ωB97M-V/SMD//B3LYP-D4 predicts that the second transition state in the aqueous cleavage of the Si-F bond of Si(OSiH3)(OH)2-F (a cluster model of fluorinated SiO2) by acid hydrolysis with H3O⁺ (3 further explicit waters, etchant at 1 mol/L, associative path; at this point: H transfer) has a Wiberg bond index of the Si–F bond to the leaving group of 0.50, a net atomic charge of the silicon centre from intrinsic atomic orbitals of 1.94 e and an IAO charge on the leaving F of -0.65 e.

CCSD(T)//ωB97X-D3(BJ) gives gaseous Co(NO) (name: nitrosylcobalt) (remark: not checked against measurements; not a one-electron transition, so may not be a spectrum's first strong band) a vertical detachment energy of the anion of 1.62 eV.

DFT (r2SCAN) predicts that an O atom (bonded to 2 Ga and 1 Zn; 2.69 Å from the defect) at an O vacancy (charge +2; the missing O was bonded to 2 Ga and 2 Zn; nearest metals Ga at 2.5 Å, Zn at 2.6 Å, Zn at 3.0 Å, Ga at 3.1 Å and Zn at 3.1 Å) in a-Ga-Zn-O (cation ratio Ga:Zn = 1:1) (remark: such values missed their lab check; a learned potential made the glass) has an electric quadrupole coupling constant C_Q of the O-17 nucleus of 6.03 MHz and a η (EFG) of 0.51.

PBEsol + Boltzmann transport with a constant relaxation time gives Mo2BC in Cmcm (r2SCAN structure, axes c < a < b) (remark: the same calculation in r2SCAN missed its lab check on Hall coefficients for a constant mean free path; the lattice has imaginary phonons at 295 K in one or more functionals; so anisotropic that a polycrystal's value can lie far from the mean) an initial slope dρ_H/dB of the ordinary Hall resistivity for B ∥ a at 295 K (negative if electron-like) of -1.81 ×10⁻¹⁰ m³/C, an ordinary R_H (B ∥ b, B → 0, 295 K) of -1.36 ×10⁻¹⁰ m³/C, an initial slope dρ_H/dB of the ordinary Hall resistivity at 295 K for B ∥ c (negative if electron-like) of -2.42 ×10⁻¹⁰ m³/C and a low-field ordinary Hall constant at 295 K, averaged over field directions (positive if hole-like) of -1.86 ×10⁻¹⁰ m³/C.